amorphous Ta2O5 with 4.7 OH per nm², carrying the product of O-H* + Ru(tmm)(CO)3 → O-Ru(CO)3(tmm·H)*, reaction Ru(CO)3(tmm·H)* + H2 → RuH(CO)3(tmm·H)* + H* (with that H on an atom that held the fragment, and then RuC7H8O3 leaves to the gas), 1.27 nm² cell / r²SCAN+rVV10 (remark: not checked against measurements; one patch of a glass that a learned potential made; the slab has a lower form) / activation barrier from the adsorbed state 1.11 eV / transition-state energy relative to the separated reactants 0.81 eV / ΔE_rxn (separated reactants → adsorbed products) -0.83 eV / ΔEr for non-interacting reactants going to non-interacting products 0.26 eV / product desorption energy 1.10 eV
Cu native-oxide surrogate, Cu2O(100) with 5.6 bridging OH per square nanometer, reaction O-H* + HfI4 → O-HfI3* + HI, in-plane cell area 1.43 nm² / HSE06-D3(BJ)//r²SCAN+rVV10 (remark: r2SCAN+rVV10 missed its lab check on barriers; includes a rearrangement of the surface) / activation barrier from the adsorbed state 1.32 eV
hydroxylated α-cristobalite SiO2(101) with 4.9 single silanols per nm², reaction B-O-H* + Hf(NMe2)4 → B-O-Hf(NMe2)3* + HNMe2 (next cycle's ligand exchange; following O-H* + BCl3 → O-BCl2* + HCl and then O-BCl2* + H2O → O-BCl(OH)* + HCl and then O-BCl(OH)* + H2O → O-B(OH)2* + HCl; the grafted B is bonded to one O of the surface), in-plane supercell area 1.63 nm² / ωB97M-V//r²SCAN+rVV10 (remark: r2SCAN+rVV10 missed its lab check on barriers; a lower path may exist) / activation energy from the adsorbed state 0.66 eV / transition-state energy relative to the separated reactants -1.39 eV / reverse barrier from the adsorbed products 1.42 eV / overall reaction barrier, maximum energy rise from any state to a subsequent state, including product desorption 1.61 eV
Ge(100)-(2×1), with one H on each dimer atom, reaction Ge-H* + GeH4 → Ge-GeH3* + H2, 1.28 nm² cell / optB88-vdW//r²SCAN+rVV10 (remark: r2SCAN+rVV10 missed its lab check on barriers; other bonds change too) / activation barrier from the adsorbed state 1.57 eV / transition-state energy relative to the separated reactants 1.30 eV
clean (100) surface of TiN, reaction InMe3 → C3H8In* + H* (by C-H scission, with the H going to the surface's N; InMe3 = trimethylindium), in-plane cell area 1.16 nm² / optB88-vdW//r²SCAN+rVV10 (remark: r2SCAN+rVV10 missed its lab check on barriers) / activation barrier from the adsorbed state 1.31 eV / transition-state energy relative to the separated reactants 0.04 eV
H-terminated Si(001)-(2×1) except at the reaction site, reaction SiH2Cl2(g) → SiH2Cl* + Cl* (dissociative adsorption) at the two atoms of one dimer (bare Si and bare Si), in-plane supercell area 2.36 nm² / RPBE//r²SCAN+rVV10 (remark: r2SCAN+rVV10 missed its lab check on barriers) / activation energy from the adsorbed state 0.07 eV / transition-state energy relative to the separated reactants 0.19 eV / reverse barrier 1.86 eV / overall kinetic barrier (largest cumulative energy climb between any state and a later one) 0.19 eV
wz-CoO(0001) with 5.7 bridging OH nm⁻², as a model of the native oxide on cobalt, reaction C5H7O2* + H* → Hacac at a full inhibitor layer of acetylacetone (enol) (bound by Hacac + OH* → C5H7O2* + H2O; 2.8 per nm²), in-plane cell area 1.40 nm² / rev-vdW-DF2//r²SCAN+rVV10 (remark: r2SCAN+rVV10 missed its lab check on layers' densities and losses; this method nearly closes the oxide's gap) / activation energy 1.35 eV / reaction energy excluding product desorption 0.92 eV / reaction energy with products at infinite separation 1.87 eV / product desorption energy 0.95 eV
clean tungsten (110) surface, reaction [C2H3O2]* + Hf(MeCp)2Me(OMe) → Me* + [C2H3O2]Hf(MeCp)2(OMe)* (Hf(MeCp)2Me(OMe) = methoxo(methyl)bis(methylcyclopentadienyl)hafnium) at a full inhibitor layer of acetic acid (bound by AcOH → C2H3O2* + ½ H2; 7.4 per nm²), in-plane cell area 1.48 nm² / optB88-vdW//r²SCAN+rVV10 (remark: not checked against measurements; from a constrained structure, not a true saddle; its electronic state is in doubt) / activation barrier from the adsorbed state 6.93 eV
clean InP(001)-2×4 with mixed dimers, reaction CBr4(g) → CBr3* + Br* (dissociative adsorption; CBr3 goes to the In atom and Br to the P atom) at the two atoms of one dimer (bare In and bare P), 2.77 nm² cell / HSE06-D3(BJ)//r²SCAN+rVV10 (remark: r2SCAN+rVV10 missed its lab check on barriers) / activation energy from the adsorbed state 0.79 eV / transition-state energy relative to the separated reactants -0.04 eV / reverse barrier 1.50 eV
F-terminated rutile TiO2(110) with terminal and bridging fluorine densities of 5.2 and 5.2 nm⁻², respectively, etch step *TiF + *O + HF(g) + HF(g) → *TiF-F + *O-H + HF(g) (HF splitting its H-F bond over TiF and O, with a second HF as the proton's relay), 1.15 nm² slab cell / rev-vdW-DF2//r²SCAN+rVV10 (remark: not checked against measurements; sensitive to the slab's thickness; the surface is metastable, as it has a lower form) / activation energy from the adsorbed state 1.23 eV / transition-state energy relative to the separated reactants 0.67 eV / reverse barrier from the adsorbed products 0.27 eV
bare amorphous HfO2 substrate, reaction SiMe3(NMe2) → SiMe3* + NMe2* (SiMe3(NMe2) = (dimethylamino)trimethylsilane), in-plane cell area 1.19 nm² / r²SCAN+rVV10 (remark: this method missed its lab check on barriers; a lower path may exist; one patch of a glass that a learned potential made) / activation barrier from the adsorbed state 0.79 eV / transition-state energy relative to the separated reactants -1.01 eV
Si0.5Ge0.5(100), with OH on each dimer's Si and H on its Ge, on alternate sides of the row, etch step (*Ge)(*GeH)(*Si)Si(OH) + HF(g) + HF(g) → (*Ge)(*Si)SiF(OH) + *GeH2 + HF(g) (HF breaking the Si-Ge dimer bond, with a second HF as the proton's relay), at the Si that starts bonded to O at 1.66, Si at 2.36, Ge at 2.40 and Ge at 2.46 Å, whose 2.46 Å bond breaks, 1.22 nm² cell / RPBE//r²SCAN+rVV10 (remark: r2SCAN+rVV10 missed its lab check on barriers; one random arrangement of the alloy) / activation energy from the adsorbed state 1.46 eV / transition-state energy relative to the separated reactants 0.75 eV / reverse barrier from the adsorbed products 1.76 eV